Computed values

Crystal	Symmetry	Functional	Result
hexagonal Mg$_{2}$SbN	P6$_{3}$/mmc	r²SCAN	states at Fermi level with spin-orbit coupling 0.10 per eV per atom
TiNbSnC	P-3m1	r²SCAN	states at Fermi level with spin-orbit coupling 0.45 per eV per atom
Sr3Au2Zn4	C2/m	r²SCAN	states at Fermi level with spin-orbit coupling 0.59 per eV per atom
rhombohedral Hf$_{6}$NS	R$\bar{3}$	r²SCAN	states at Fermi level with spin-orbit coupling 0.38 per eV per atom; cohesive energy with spin-orbit coupling 6.37 eV/atom
tetragonal Al$_{2}$CuIr$_{2}$CrV$_{2}$	P$\bar{4}$m2	r²SCAN	states at Fermi level with spin-orbit coupling 0.41 per eV per atom; cohesive energy with spin-orbit coupling 5.11 eV/atom
monoclinic Sn$_{2}$Au$_{4}$Ba$_{3}$	C2/m	r²SCAN	states at Fermi level with spin-orbit coupling 0.61 per eV per atom
tetragonal Ru$_{3}$Zr$_{2}$Yb	P4/mmm	r²SCAN	states at Fermi level with spin-orbit coupling 0.89 per eV per atom
cubic BiCo$_{6}$Y$_{12}$	Im$\bar{3}$	r²SCAN	states at Fermi level with spin-orbit coupling 0.54 per eV per atom
hexagonal Sn$_{2}$Al$_{3}$FeZr$_{3}$	P$\bar{6}$2m	r²SCAN	states at Fermi level with spin-orbit coupling 0.44 per eV per atom
HfTi5N6	C2/m	r²SCAN	states at Fermi level with spin-orbit coupling 0.41 per eV per atom; cohesive energy with spin-orbit coupling 6.75 eV/atom
polarite (BiPd)	-	r²SCAN	states at Fermi level with spin-orbit coupling 0.51 per eV per atom
PdPt2Ga6	P-3m1	r²SCAN	states at Fermi level with spin-orbit coupling 0.35 per eV per atom
hexagonal Zn$_{2}$Ta	P6$_{3}$/mmc	r²SCAN	states at Fermi level with spin-orbit coupling 0.32 per eV per atom; cohesive energy with spin-orbit coupling 3.64 eV/atom
hexagonal InHf$_{4}$AsN$_{2}$	P$\bar{6}$m2	r²SCAN	states at Fermi level with spin-orbit coupling 0.32 per eV per atom
monoclinic InAu$_{8}$Mn$_{2}$	C2/m	r²SCAN	states at Fermi level with spin-orbit coupling 0.29 per eV per atom
monoclinic IrLa$_{4}$Se$_{2}$S	P2/m	r2SCAN+rVV10	states at Fermi level with spin-orbit coupling 0.58 per eV per atom
tetragonal Bi$_{4}$Au$_{3}$PdBa$_{2}$	P$\bar{4}$m2	r2SCAN+rVV10	states at Fermi level with spin-orbit coupling 0.29 per eV per atom
orthorhombic IrRhV	Cmcm	r²SCAN	states at Fermi level with spin-orbit coupling 0.99 per eV per atom; cohesive energy with spin-orbit coupling 5.86 eV/atom
K2HgZn3F12	C2/m	r²SCAN	states at Fermi level with spin-orbit coupling 0.24 per eV per atom
rhombohedral Al$_{2}$Pt$_{3}$Mg$_{2}$	R$\bar{3}$m	r²SCAN	states at Fermi level with spin-orbit coupling 0.22 per eV per atom; cohesive energy with spin-orbit coupling 4.69 eV/atom
hexagonal PdSmSb	P6$_{3}$/mmc	r²SCAN	states at Fermi level with spin-orbit coupling 0.31 per eV per atom
rhombohedral Hf$_{2}$C	R$\bar{3}$m	r²SCAN	states at Fermi level with spin-orbit coupling 0.66 per eV per atom; cohesive energy with spin-orbit coupling 7.29 eV/atom
orthorhombic GaHf	Cmcm	r²SCAN	states at Fermi level with spin-orbit coupling 0.46 per eV per atom
orthorhombic Pt$_{2}$MnHf$_{6}$	Amm2	r²SCAN	states at Fermi level with spin-orbit coupling 0.99 per eV per atom; cohesive energy with spin-orbit coupling 6.00 eV/atom